Computed values

When ErNb₄Se₈ (P-6m2) is calculated with r2SCAN+rVV10, the E_form is -1.26 eV/atom. When CaNdIn₂As₃ (P3m1) is calculated with r2SCAN, the E_form is -1.03 eV/atom. We ran r2SCAN+rVV10 on BaLa₂ZnSe₄S (I4/mcm) and found that its E_form is -2.06 eV/atom. We ran r2SCAN on Sr₅Bi₃O₁₂ (P-1) and found that its E_form is -2.15 eV/atom. We ran r2SCAN on MoGeSi (I4mm) and found that its E_form is -0.26 eV/atom. We ran r2SCAN on CsRbPdTeO₅ (P2₁/m) and found that its E_form is -1.29 eV/atom. We ran r2SCAN on Nb₂Mo₄C₅ (C2/m) and found that its E_form is -0.23 eV/atom. We ran r2SCAN+rVV10 on CdIn2SnP4 (I-4) and found that its E_form is -0.25 eV/atom. When AgAuSc₂O₄ (P-6m2) is calculated with r2SCAN, the E_form is -2.46 eV/atom. When zirconium diselenide (P6₃/mmc) is calculated with HSE06, the E_form is -1.51 eV/atom. When Be₂AlSbTe₂ (P6₃mc) is calculated with r2SCAN+rVV10, the E_form is -0.32 eV/atom. When Ba₂ScAlO₅ (P6₃/mmc) is calculated with HSE06, the E_form is -3.20 eV/atom. We ran r2SCAN on ordered Sn₀.₁Ge₀.₂Si₀.₇ (I-4m2) and found that its E_form is 0.05 eV/atom. We ran r2SCAN on Ca12Al14O33 (I-4) and found that its E_form is -3.30 eV/atom. In the lab, Ca12Al14O33 (I-43d) shows a formation enthalpy of -19374 kJ/mol (298 K). When NbMoB4 (P6/mmm) is calculated with r2SCAN, the E_form is -0.51 eV/atom. We ran r2SCAN on Ba2Al8S13 (Pm) and found that its E_form is -1.46 eV/atom. When Li₆CdTe₄ (Fd-3m) is calculated with r2SCAN+rVV10, the E_form is -0.95 eV/atom. When MnGa₃O₆ (P-1) is calculated with HSE06, the E_form is -1.93 eV/atom. When CsThPd₄Si₂P₂ (P4/mmm) is calculated with r2SCAN, the E_form is -0.72 eV/atom. We ran r2SCAN on strontium hexafluorotitanate (P4₂/mcm) and found that its E_form is -3.94 eV/atom. When Li₂CaZrF₈ (P-1) is calculated with HSE06, the E_form is -3.62 eV/atom. When Ca₂₄Sn₃XeO₃₂ (P4/mmm) is calculated with r2SCANh, the E_form is -2.78 eV/atom. We ran r2SCANh on Cu₁₆Zn₈GeSi₈Te₁₅S₁₆ (P1) and found that its E_form is -0.43 eV/atom. When LiNd₃CuTa(Te₂O₆)(SO₄)₄(TeO₃)₂ (P1) is calculated with r2SCAN+U, the E_form is -2.05 eV/atom. When manganese uranate (Imma) is calculated with r2SCAN+U, the E_form is -2.85 eV/atom. We ran r2SCAN+D4 on Sb₇Te (R3m) and found that its E_form is 0.03 eV/atom. When CsAg₂I₃ (Cmcm) is calculated with r2SCAN, the E_form is -0.79 eV/atom. We ran r2SCAN+rVV10 on K₂Pt₂In (P-3m1) and found that its E_form is -0.25 eV/atom. When NaMn₂Si₂Te₆ (P-31c) is calculated with r2SCAN, the E_form is -0.38 eV/atom. When ZrCoGa₂Al₃ (Cmmm) is calculated with r2SCAN, the E_form is -0.48 eV/atom. When AgZn₂GaS₄ (I-42m) is calculated with r2SCAN, the E_form is -0.80 eV/atom. When marcasite iron ditelluride (Pnnm) is calculated with r2SCAN, the E_form is -0.07 eV/atom. In the lab, FeTe2 (Pnnm) shows a formation enthalpy of -17.2 kcal/mol (298 K).